Crystal & Symmetry & Case & Method & Remark & Result \\
\hline
AlN & - & Mg–Y complex ($\mathrm{Mg_{Al}}$–$\mathrm{Y_{Al}}$), charge 0, spin 1/2, about Cs symmetry, nucleus: N with 4 Al at 1.85 to 1.91 Å, 2.8 Å from the atom with the most spin, mean of 2 alike & PBEsol on HSE06 geometries & - & ¹⁴N Fermi contact hyperfine constant 0.98 MHz; dipolar hyperfine coupling T of ¹⁴N (A∥ = A$_{iso}$ + 2T) 2.54 MHz; ¹⁴N quadrupole coupling constant e²qQ/h 0.16 MHz; site spin magnetisation (Voronoi-cell integration) 0.047 electrons \\
BN & F-43m & C on N's site next to interstitial H, charge -1, spin 1/2, about Cs symmetry, nucleus: N with 4 B at 1.55 to 1.56 Å, 3.61 Å from the atom with the most spin, mean of 2 alike & DD-PBE0 on HSE06 geometries & this charge is never the stable one & ¹⁴N Fermi contact hyperfine constant 16.0 MHz; dipolar hyperfine coupling T of ¹⁴N (A∥ = A$_{iso}$ + 2T) 0.47 MHz; ¹⁴N quadrupole coupling constant e²qQ/h -0.28 MHz; site spin magnetisation (Voronoi-cell integration) 0.012 electrons \\
GaN & - & Al–Ca complex ($\mathrm{Al_{Ga}}$–$\mathrm{Ca_{Ga}}$), charge +1, spin 1, about C1 symmetry, nucleus: N with 3 Ga at 1.96 to 1.98 Å and 1 Ca at 2.26 Å, 3.84 Å from the atom with the most spin & HSE06 & - & ¹⁴N Fermi contact hyperfine constant 13.4 MHz; dipolar hyperfine coupling T of ¹⁴N (A∥ = A$_{iso}$ + 2T) 17.6 MHz; ¹⁴N quadrupole coupling constant e²qQ/h 3.97 MHz; η$_{EFG}$ 0.02; site spin magnetisation (Voronoi-cell integration) 0.747 electrons; spin-up minus spin-down s occupation in the atom's PAW sphere 0.019 electrons \\